crystal; theory; remark; rhodium-carbon distance in the activated complex (bond being broken) [angstrom]; length of the forming C-H bond in the transition state [angstrom]; magnitude of the imaginary vibrational wavenumber at the saddle point, slab kept rigid [cm-1]; net adsorbate charge at the transition state from Bader analysis [e]; zero-point energy contribution to the forward activation barrier [eV]
reaction Rh(CH₂CHCH₂)₂* + H* → Rh(CH₂CHCH₂)* + CH₃CHCH₂* on the Rh(211) surface; rev-vdW-DF2; "the saddle is only one stage's, and another may be higher; DFT didn't follow the whole path; an earlier saddle may be higher"; 2.72; 1.43; 757; -0.25; -0.02